Compound	System	Method	Remark	Result
InGaZnO4 with an amorphous structure	In atom (neighbours O at 2.10, 2.12, 2.12, 2.17 and 2.18 Å; nearest metal Ga at 3.26 Å; 2.5 Å from the defect) at interstitial H (charge +1; as a hydroxyl; nearest metals Ga at 2.4 Å, Ga at 2.5 Å, In at 2.5 Å, In at 2.6 Å and Zn at 3.3 Å)	r2SCAN ΔSCF	not checked against measurements; a learned potential made the glass; without the cell's charged background, about 0.2 eV higher per unit of positive charge	In 3d core-level binding energy shift relative to the In average in the defect-free film 0.15 eV
a-Si3N4 with 4.3 NH2/nm² and 4.3 NH/nm²	H2 adsorbed on a full inhibitor layer of CF3COOH (bound by CF3COOH + NH2* → C2O2F3* + NH3; 3.4 per nm²), 1.16 nm² periodic slab model	transition-state theory on ωB97M-V//r2SCAN+rVV10	r2SCAN+rVV10 missed its lab check on layers' densities and losses; one patch of a glass that a learned potential made; the slab has a lower form	Arrhenius activation energy for molecular desorption (250 °C) 0.04 eV; 150 °C rate constant for desorption as the intact molecule, as log10(k/s⁻¹) 12.2; 250 °C rate constant for desorption as the intact molecule, as log10(k/s⁻¹) 12.3; 350 °C rate constant for desorption as the intact molecule, as log10(k/s⁻¹) 12.3; 450 °C rate constant for desorption as the intact molecule, as log10(k/s⁻¹) 12.3